- cubic AgTe₃ in Im3̄m: r²SCAN+rVV10, from the Fermi surface mean plasma frequency 6.75 eV
- rock salt niobium carbide: r²SCAN, from the Fermi surface mean plasma frequency 7.71 eV
- Pt2Ga2Ge in P-3m1: r²SCAN, from the Fermi surface mean plasma frequency 5.33 eV
- NaCaN4 in I41/amd: r²SCAN, from the Fermi surface mean plasma frequency 2.19 eV
- trigonal Hf₁₃Zr₄C₈ in P3m1: r²SCAN, from the Fermi surface mean plasma frequency 2.63 eV
- rhombohedral Ba₄Pt in R3̄m: r²SCAN+rVV10, from the Fermi surface mean plasma frequency 0.85 eV
- cubic SnBi₃ in Im3̄m: r²SCAN+rVV10, from the Fermi surface mean plasma frequency 8.22 eV
- hexagonal W₃O₆(P₂O₇) in P6̄2m: r²SCAN+rVV10, from the Fermi surface mean plasma frequency 2.80 eV
- rhombohedral BaSr₂As in R3̄m: r²SCAN+rVV10, from the Fermi surface mean plasma frequency 1.13 eV
- TiNiGe in Pnma: r²SCAN, from the Fermi surface mean plasma frequency 0.96 eV
- monoclinic Tm₁₉S₂₄ in C2/m: r²SCAN, from the Fermi surface mean plasma frequency 2.58 eV
- hexagonal ZnIn in P6₃/mmc: r²SCAN+rVV10, from the Fermi surface mean plasma frequency 8.37 eV
- rhombohedral SrTaN₂ in R3̄m: r²SCAN, from the Fermi surface mean plasma frequency 5.10 eV
- trigonal Bi₂In₂Se₅ in P3̄m1: r²SCAN+rVV10, from the Fermi surface mean plasma frequency 1.54 eV
- rhombohedral PbBi₃ in R3̄m: r²SCAN+rVV10, from the Fermi surface mean plasma frequency 4.06 eV
- tetragonal Bi₃O₄F₂ in P4₂/mnm: r²SCAN+rVV10, from the Fermi surface mean plasma frequency 1.70 eV
- monoclinic CaZr₃S₆ in C2/m: r²SCAN+rVV10, from the Fermi surface mean plasma frequency 3.49 eV
- tetragonal KHfSb in P4/nmm: r²SCAN, from the Fermi surface mean plasma frequency 1.60 eV
- ThCr2Si2-type SmNi₂As₂: r²SCAN+rVV10, from the Fermi surface mean plasma frequency 4.43 eV
- Bi2Te in P-3m1: r²SCAN, from the Fermi surface mean plasma frequency 10.15 eV
- CuAu-type NaBi: r²SCAN+rVV10, from the Fermi surface mean plasma frequency 7.76 eV
- cubic Y₄MgAg₃ in Im3̄m: r²SCAN+rVV10, from the Fermi surface mean plasma frequency 3.14 eV
- cubic AgCd₃ in Fm3̄m: r²SCAN, from the Fermi surface mean plasma frequency 8.43 eV
- orthorhombic Ti₃Sn in Cmcm: r²SCAN, from the Fermi surface mean plasma frequency 1.76 eV
- 1T-molybdenum disulfide in P3̄m1: r²SCAN+rVV10, from the Fermi surface mean plasma frequency 3.31 eV
- KGa2F6 in F-43m: r²SCAN, from the Fermi surface mean plasma frequency 2.88 eV
- orthorhombic Ca₂YCu in Cmcm: r²SCAN, from the Fermi surface mean plasma frequency 3.18 eV
- cubic Sc₂NS in Fd3̄m: r²SCAN, from the Fermi surface mean plasma frequency 3.66 eV
- orthorhombic PaOsGe in Pnma: r²SCAN, from the Fermi surface mean plasma frequency 1.89 eV
- cubic Sm₃Pd₈Sb₄ in Fm3̄m: r²SCAN, from the Fermi surface mean plasma frequency 2.28 eV
- hexagonal Ba₃P in P6₃/mcm: r²SCAN+rVV10, from the Fermi surface mean plasma frequency 1.63 eV
- tetragonal Hg₃Cd₃In in I4mm: r²SCAN, from the Fermi surface mean plasma frequency 7.22 eV